trigonal HfZr$_4$Se$_7$Te$_3$ [P3m1] was studied in mTASK, where its near-Fermi-level density of states (DOS, window half-width ≈ 0.4 eV) equals 0.119 states/eV per atom. Within r²SCAN, P substituting for O (P$_{O}$) (next to 1 Ga) in monoclinic Ca$_2$MnGaO$_5$ [Cm] (1 in 20) is found to have a near-Fermi-level density of states (DOS, window half-width ≈ 0.4 eV) of 0.073 states/eV per atom, a spin polarization ratio near the Fermi energy of 97.82 %, a total magnetization of the cell of 15 μB and a maximum site-projected spin moment of 3.526 μB. Within SOGGA, monoclinic IrRhCo$_{10}$Ni$_2$ [Pm] is found to have a near-Fermi-level density of states (DOS, window half-width ≈ 0.4 eV) of 1.233 states/eV per atom, a spin polarization ratio near the Fermi energy of -48.44 % and a maximum site-projected spin moment of 1.754 μB. Pb4Si4Ge3C5 [Imm2] was studied in LDA, where its near-Fermi-level density of states (DOS, window half-width ≈ 0.4 eV) equals 0.242 states/eV per atom. BaCaZn2Ga2 [P-3m1] was studied in r2SCAN-L, where its near-Fermi-level density of states (DOS, window half-width ≈ 0.4 eV) equals 0.487 states/eV per atom. Within WC, yuanjiangite (AuSn) is found to have a near-Fermi-level density of states (DOS, window half-width ≈ 0.4 eV) of 0.338 states/eV per atom. A neutral H interstitial defect (H$_{i}$) in tetragonal Ti$_2$Te [I4/mmm] (27-atom cell) was studied in r²SCAN, where its near-Fermi-level density of states (DOS, window half-width ≈ 0.4 eV) equals 0.787 states/eV per atom. Si substituting for As (site 3 of 3) in Ca2TiNi3As4 [C222] (1 in 12) was studied in TASK (remark: doubtful: the average over energy may be far from the value at the Fermi level itself, and can even change the other way), where its near-Fermi-level density of states (DOS, window half-width ≈ 0.4 eV) equals 0.410 states/eV per atom. P substituting for Bi in Hf6VBi2 [P31m] (1 in 6) was studied in HSE06, where its near-Fermi-level density of states (DOS, window half-width ≈ 0.4 eV) equals 0.549 states/eV per atom. A neutral Co vacancy in RuCo2CuAl4 [R-3m] (32-atom cell) was studied in HSEsol, where its near-Fermi-level density of states (DOS, window half-width ≈ 0.4 eV) equals 0.360 states/eV per atom. Pt substituting for Hf in Hf2Si [I4/mcm] (1 in 16) was studied in r²SCAN, where its near-Fermi-level density of states (DOS, window half-width ≈ 0.4 eV) equals 0.512 states/eV per atom. Within HSE06, Mg substituting for In in Pd2ZnIn [P4/mmm] (1 in 8) is found to have a near-Fermi-level density of states (DOS, window half-width ≈ 0.4 eV) of 0.308 states/eV per atom. orthorhombic BaEuCu$_2$Ga$_4$ [Amm2] was studied in HSE06, where its near-Fermi-level density of states (DOS, window half-width ≈ 0.4 eV) equals 0.362 states/eV per atom, its spin polarization ratio near the Fermi energy equals 1.88 %, its maximum site-projected spin moment equals 6.996 μB and its energy of mixing ΔE$_{mix}$ (reference states: BaCuGa$_2$ and EuCuGa$_2$, both in space group Cmcm) equals 15.48 meV atom⁻¹. Within PBEsol, a neutral Mo vacancy (next to 4 Ge, 8 Mo and 2 Ti) in TiMo5Ge2 [P-4m2] (32-atom cell) is found to have a near-Fermi-level density of states (DOS, window half-width ≈ 0.4 eV) of 0.571 states/eV per atom. Within HSEsol, a neutral missing Nb atom (V$_{Nb}$) (4-fold site) in triclinic Nb$_5$S$_2$ [P$\bar{1}$] (28-atom cell) is found to have a near-Fermi-level density of states (DOS, window half-width ≈ 0.4 eV) of 0.534 states/eV per atom. orthorhombic Zr$_2$Ni$_2$GeSb [Fdd2] was studied in r2SCAN+rVV10+SOC, where its near-Fermi-level density of states (DOS, window half-width ≈ 0.4 eV) equals 0.389 states/eV per atom.